Simulation summary

| Crystal | Space group | Theory | Result |
|---|---|---|---|
| Mn<sub>3</sub>Sn | Pm-3n, No. 223 | r²SCAN | electrons per atom (filled shells, Mn 3d) 5.7; band centre from the Fermi level (filled shells, Mn 3d) -2.95 eV; electrons per atom (filled shells, Sn 5s) 1.5; band centre from the Fermi level (filled shells, Sn 5s) -8.44 eV; electrons per atom (filled shells, Sn 5p) 3.6; band centre from the Fermi level (filled shells, Sn 5p) -3.55 eV |
| Cs<sub>3</sub>K<sub>2</sub>YF<sub>9</sub> | P-3m1, No. 164 | r²SCAN | electrons per atom (filled shells, Cs 5p) 5.9; band centre from the Fermi level (filled shells, Cs 5p) -4.96 eV; electrons per atom (filled shells, K 3p) 6.0; band centre from the Fermi level (filled shells, K 3p) -9.01 eV; electrons per atom (filled shells, Y 4d) 1.0; band centre from the Fermi level (filled shells, Y 4d) -1.44 eV |
| BaAg<sub>2</sub>SnSe<sub>2</sub>S<sub>2</sub> | C2, No. 5 | r2SCAN+rVV10 | electrons per atom (filled shells, Ag 4d) 9.8; band centre from the valence band top (filled shells, Ag 4d) -4.24 eV; electrons per atom (filled shells, Ba 5p) 6.0; band centre from the valence band top (filled shells, Ba 5p) -13.61 eV; electrons per atom (filled shells, Sn 5s) 1.2; band centre from the valence band top (filled shells, Sn 5s) -9.40 eV |
| Ho<sub>4</sub>RuBr<sub>5</sub> | P4<sub>2</sub>/nnm, No. 134 | r2SCAN+rVV10 | electrons per atom (filled shells, Ho 5d) 1.8; band centre from the valence band top (filled shells, Ho 5d) -2.87 eV; electrons per atom (filled shells, Ru 4d) 7.3; band centre from the valence band top (filled shells, Ru 4d) -2.18 eV; electrons per atom (filled shells, Br 4p) 5.3; band centre from the valence band top (filled shells, Br 4p) -5.61 eV |